Calculated properties

surface reaction BH3* → BH2* + H* over Rh(211) in the presence of 1.7 adsorbed acac groups per nm², 1.78 nm² cell, acac: acetylacetonate by rev-vdW-DF2 (remark: this method missed its lab check on clean surfaces' barriers; the clean surface's cell may differ in width) => ΔE_a,app (covered − clean), with gas-phase reference states -0.11 eV
CH3CH(CH3)OH* → CH3CH(CH3)O* + H* step on the (0001) facet of Ru precovered with 1.3 DMBD per nm², 1.59 nm² cell, dmbd: 2,3-dimethylbutadiene by rev-vdW-DF2 (remark: this method missed its lab check on clean surfaces' barriers; the clean surface's cell may differ in width) => ΔE_a,app (covered − clean), with gas-phase reference states -0.04 eV